First-principles data

At the r2SCAN with half a core hole level, an O atom (of a hydroxyl; neighbours In at 2.19 Å (which has 6 O), In at 2.20 Å (6 O), In at 2.32 Å (5 O); H at 1.005 Å; 1.01 Å from the defect) at interstitial H (charge +1; as a hydroxyl; nearest metals Ga at 2.6 Å, Zn at 2.6 Å, In at 2.7 Å, In at 2.7 Å and In at 2.7 Å) in amorphous In-Ga-Zn oxide (In:Ga:Zn = 2:3:1) (1 eV broadening, energy scale calibrated to ZnO's measured peak) (remark: not checked against measurements; a learned potential made the glass; the structure isn't a minimum in HSE06; includes a lasting rearrangement of the glass) shows a peak cross-section of the O K-edge absorption (1st of 2 peaks) of 0.59 Mb and a peak cross-section of the O K-edge absorption (2nd of 2 peaks) of 1.33 Mb. At the binary-encounter-Bethe (BEB) theory on G0W0 levels//ωB97X-D3(BJ) level, gaseous GaF3(NCMe) (name: (acetonitrile)trifluorogallium) (remark: not checked against measurements) shows a total electron-impact ionization cross section at 15 eV of 0.294 Å², a total electron-impact ionization cross section at 20 eV of 2.29 Å², a total electron-impact ionization cross section at 30 eV of 6.04 Å², a total electron-impact ionization cross section at 50 eV of 10.1 Å², a total electron-impact ionization cross section at 70 eV of 11.6 Å² and a total electron-impact ionization cross section at 100 eV of 12.2 Å². According to HSE, the V_O + 2H defect close to the orthorhombic Hf0.5Zr0.5O2(100)/amorphous SiO2 interface (3.0 Å into the orthorhombic Hf0.5Zr0.5O2 from interface 1) (remark: one site in one model; this method missed its lab check) has a transition level above valence band of orthorhombic Hf0.5Zr0.5O2 (+2/0) of 3.58 eV, a transition level above valence band of orthorhombic Hf0.5Zr0.5O2 (0/-1) of 5.12 eV and a transition level above valence band of orthorhombic Hf0.5Zr0.5O2 (-1/-2) of 5.26 eV. At the rev-vdW-DF2 level, the reaction AlH(CH3)2I* → Al(CH3)2I* + H* on Al/Cu-terminated η2-CuAl(001) (axes b < c < a) (remark: this method missed its lab check; the barrier may be too low, as DFT didn't follow the whole path) shows an activation barrier from the adsorbed reactant of 0.80 eV. According to harmonic transition-state theory on rev-vdW-DF2, the reaction Si2H6* → SiH3SiH2* + H* on Si-terminated IrSi(011) (axes b < a < c) precovered with 4.4 PF3 per nm² (1.57 nm² cell) (remark: this method missed its lab check on clean surfaces' barriers; the saddle has no imaginary mode on a rigid slab; any barrier to entering the layer is left out) has a log10 of the reaction probability per collision from the gas (300 °C, if the layer doesn't block it) of -3.2. According to r2SCAN-D4/SMD//B3LYP-D4, SiH2(OH)-SiH3 + HF2⁻ + NH4⁺ (aqueous Si–Si cleavage, Si cluster model) (3 further explicit waters, etchant at 1 mol/L, its parts already together, associative path) (remark: this method missed its lab check; in ωB97M-V/SMD it lies below a neighboring minimum, so is no barrier from that side) has a Gibbs energy of the fourth transition state relative to the separated reactants (H transfer, 25 °C) of 41.3 kJ/mol. At the r²SCAN level, a Ga atom (bonded to 4 O at 1.80 to 1.86 Å) in amorphous indium gallium zinc oxide with an atomic ratio of In:Ga:Zn = 2:1:2 (defect-free, quenched sample 6) (remark: such values missed their lab check; a learned potential made the glass) shows a quadrupole coupling C_Q of ⁷¹Ga of -16.0 MHz and a field-gradient asymmetry η of 0.82. According to ωB97M-V//ωB97X-D3(BJ), the protonolysis reaction W(OH)2Cl3(g) + H2O(g) → W(OH)3Cl2(g) + HCl(g) (remark: this method missed its lab check on transition metals' reaction enthalpies; strong spin-orbit coupling is left out) has a reaction enthalpy at 298 K of 3.9 kJ/mol, a Gibbs energy of reaction at 100 °C and 1 bar of 6.3 kJ/mol, a Gibbs energy of reaction at 200 °C and 1 bar of 6.7 kJ/mol, a Gibbs energy of reaction at 300 °C and 1 bar of 7.0 kJ/mol and a Gibbs energy of reaction at 400 °C and 1 bar of 7.2 kJ/mol. At the HSE level, a vacancy on the O sublattice next to Ga replacing Zn in wurtzite ZnO (net spin 0 μB at charge +3 and 1 μB at charge +2, in a metastable form at charge +2) (remark: one charge is never the lowest (negative U); the pair isn't bound at some charges; from an extrapolated curve; such barriers missed their lab check, and real ones can be far lower) shows a classical capture barrier from the configuration-coordinate curves (electron capture at charge +3) of 0.01 eV, a Marcus capture barrier (electron capture at charge +3) of 0.03 eV and a Marcus capture barrier (hole capture at charge +2) of 0.12 eV. At the ωB97M-V/SMD//B3LYP-D4 with no outer waters level, the aqueous complexation of [Ir(H2O)6]³⁺ with the dianion C3H2O4²⁻ yielding [Ir(C3H2O4)(H2O)4]⁺ plus 2 H2O (ligand, in any protonation state: malonate) (remark: this method missed its lab check; the method's mean absolute error on like measurements is 9.3 log units) shows a log10 of the binding constant at 25 °C of 26.9 and a standard Gibbs energy of reaction at 25 °C of -153.3 kJ/mol. According to rev-vdW-DF2//r2SCAN+rVV10, the etch step *Al + *OH + HF(g) → *Al-F + H2O(g) (HF turning OH into H2O; once the site has reacted with 1 HF) on bare (1-102) surface of α-Al2O3 (1.22 nm² cell) (remark: not checked against measurements; other bonds change too) has a reaction energy (from the separated reactants to the separated products, at the best site found) of 0.13 eV. At the DD-PBE0 on HSE06 geometries level, Ti replacing Si next to a Si-on-N antisite in beta-Si3N4 (charge +3, spin 1, on the N site with 3 Si at a mean 1.74 Å, about Cs symmetry, nucleus: Si with 4 N at 1.67 to 1.88 Å and 1 Si at 2.50 Å, 2.95 Å from the atom with the most spin) shows a net spin on the atom (in its Voronoi cell) of 0.003 electrons. At the r2SCAN+rVV10 on rescaled r2SCAN geometries level, interstitial F in ZrB2 (zirconium boride) (P6/mmm, No. 191) (most stable site, F next to 3 Zr and 8 B, F taken from HF with release of H2) (remark: not checked against measurements) shows a solution energy (without zero-point energy) of 5.38 eV and a solution energy (with zero-point energy from r2SCAN) of 5.36 eV. At the G0W0@ωB97X-D3(BJ)//ωB97X-D3(BJ) level, gaseous SbCl5 (name: antimony pentachloride) shows a binding energy of occupied level 1 (counted from the highest, with levels of like energy grouped) of 11.7 eV. At the r2SCAN+rVV10 level, In0.5Ga0.5As(110) slab, initially bare, with Cl surface coverage of 4.1 atoms per square nanometre (1.46 nm² cell) (remark: a rebuilt layer, which a real surface needn't reach; from a provisional projection; the alloy is an ordered stand-in) shows a mean Cl-In ICOHP (added Cl bonded to 1 Ga and 1 In) of -3.46 eV, a mean Cl-In bond order ICOBI (added Cl bonded to 1 Ga and 1 In) of 0.50, a mean Cl-Ga ICOHP (added Cl bonded to 1 Ga and 1 In) of -4.40 eV and a mean Cl-Ga bond order ICOBI (added Cl bonded to 1 Ga and 1 In) of 0.59. According to r2SCAN+rVV10//rev-vdW-DF2, the reaction Cu(iPr-amd)* → Cu* + iPr-amd* on Al-terminated θ-CuAl2(001) precovered with 0.5 iPr-amd per nm² (1.83 nm² cell, iPr-amd: N,N'-diisopropylacetamidinate) (remark: the same calculation in rev-vdW-DF2 missed its lab check on clean surfaces' barriers; the surface itself rearranges; the barrier may be far too high, as the top wasn't joined to the reactant; no saddle, as the path falls straight to the products) has an energy of the proposed path's top above the adsorbed reactant of 0.39 eV and an energy of the proposed path's top relative to the gas-phase reactant of -4.21 eV. According to one-shot HSE06 on r2SCAN+rVV10 orbitals and geometries, a freestanding HfO2 membrane with (-111) faces and 6 cation layers, derived from the monoclinic P21/c polymorph (with 2 H2O taken up on each face, doped with 2 La for Hf and 1 O vacancy per 44 Å² cell, dopants in the second cation layer) (remark: not checked against measurements) has a solution energy (taking up hexagonal La2O3 and giving off monoclinic HfO2) of 0.834 eV per La. According to r²SCAN, C_Si at the coincidence-site-lattice interface between Si-terminated CoSi2(111) and N-terminated wurtzite AlN(000-1) (substituting for Si 0.6 Å from the interface plane, one solute atom per 1.10 nm², matched at 9:13 surface cells, rotated by 13.9°, AlN strained by 0.7% and 0.7%) (remark: not checked against measurements; an idealized interface, with no sites tried inside the AlN; may depend strongly on the coverage) has a segregation energy from a substitutional site in bulk CoSi2 (negative if bound) of -0.63 eV. According to GGA-PBEsol, Sn randomly substituted for Al in Ru-Al compound RuAl (Pm-3m, No. 221) (6.1 per 100 lattice sites, or 12% of the Al sites) has a typical distance from Sn to the nearest Sn of 3.84 Å, a typical distance from Sn to the nearest Al of 3.01 Å, a typical distance from Sn to the nearest Ru of 2.62 Å, a typical distance from Al to the nearest Al of 2.96 Å, a typical distance from Al to the nearest Ru of 2.57 Å and a typical distance from Ru to the nearest Ru of 2.96 Å. According to PBE0-D3(BJ)//ωB97X-D3(BJ), the gas-phase ion-pair formation e⁻ + Se(NEtMe)2 → Se(NEtMe)⁻ + NEtMe⁺ (rearranged) + e⁻ (remark: not checked against measurements) has a thermochemical threshold energy at 0 K of 5.58 eV. At the HISS level, interstitial Cu next to La replacing Hf in monoclinic HfO2 (P21/c, No. 14) (net spin 1 μB at charge +1 and 0 μB at charge 0) (remark: one vibration describes it poorly; such barriers missed their lab check, and real ones can be far lower) shows a classical capture barrier from the configuration-coordinate curves (electron capture at charge +1) of 1.50 eV and a Marcus capture barrier (electron capture at charge +1) of 0.38 eV. According to LAK on r2SCAN geometries, a Ga atom (bonded to 4 O; 3.25 Å from the defect) at an O vacancy holding one H (charge -1; as H on metal; the missing O was bonded to 1 In and 2 Ga; nearest metals Ga at 1.7 Å, In at 1.8 Å, Ga at 2.2 Å, Ga at 3.2 Å and Ga at 3.3 Å) in In-Ga-O in the amorphous phase (In:Ga at. ratio 1:5) (remark: such values missed their lab check; a learned potential made the glass; metals trap two of the electrons, and in HSE06 such forms are almost never as stable as charge +1) has a quadrupole coupling C_Q of ⁷¹Ga of 11.7 MHz. At the optB86b-vdW on r2SCAN geometries level, Sn diffusion by exchange with a vacancy in Nb2N (niobium nitride) (P-31m, No. 162) (on Nb's site, paired with a vacancy of Nb) (remark: not checked against measurements; activation energies built on it missed their lab check) shows a migration barrier (within the (001) plane) of 3.51 eV, a upper bound on the migration barrier (in all three dimensions) of 3.86 eV and a top of the highest hop in which the guest moves (above the lowest guest-vacancy pair) of 1.10 eV. According to RPBE, hafnium interfacial diffusion at the coincidence-lattice interface of Cu(111) against Ta-terminated WC-type TaN(0001) (matched at 4:3 surface cells, rotated by 30°, TaN strained by -0.6% and -0.6%) (remark: the same calculation in r2SCAN missed its lab check; an idealized interface; may depend on the cell's width) has a migration barrier of the pair of substitutional Hf and a vacancy on Cu sites (along [-101]) of 0.74 eV, a migration barrier of the pair of substitutional Hf and a vacancy on Cu sites (along [1-21]) of 0.74 eV, a migration barrier of the Hf interstitial or interstitialcy (along [-101]) of 1.19 eV and a migration barrier of the Hf interstitial or interstitialcy (along [1-21]) of 1.19 eV.